According to r2SCAN+rVV10 shifted to the HSE06 gap, CsYSnTe3 (P2_1/m) has a direct absorption at 589 nm of 19 per μm.
At the r2SCAN+rVV10 shifted to the HSE06 gap level, Cs4PtP2 (R-3m) shows a direct absorption at 589 nm of 46 per μm.
According to r2SCAN+U shifted to the HSE06 gap, NaMoSiO5 (C2/c) has a direct absorption at 589 nm of 6.0 per μm.
At the r2SCAN shifted to the HSE06 gap+SOC level, RaPoI (Immm) shows a direct absorption at 589 nm of 15 per μm.